DFT results

With HSE06 on r2SCAN geometries, we obtain for a Ga atom (bonded to 4 O at 1.82 to 1.88 Å) (the 3rd highest in coupling of 3 such) in a-InGaO (In:Ga = 1:5) (quenched, defect-free, sample ID 1) (remark: such values missed their lab check; a learned potential made the glass) a C_Q(⁷¹Ga) of -20.9 MHz.